DFT results

formula, symmetry, case, functional, remark, transverse orbital magnetoresistance Δρ/ρ at Bλ = 100 T nm (averaged over three axes) [%], transverse orbital magnetoresistance Δρ/ρ at Bλ = 1000 T nm (averaged over three axes) [%], orbital Δρ_∥/ρ_0 averaged over three axes at Bℓ = 100 T·nm [%], orbital Δρ_∥/ρ_0 averaged over three axes at Bℓ = 1000 T·nm [%]
Pt2Si, I4/mmm, r2SCAN structure, r2SCAN with spin–orbit coupling + Boltzmann transport with a constant mean free path, not checked against measurements, 0.61, 20, 0.23, 9.7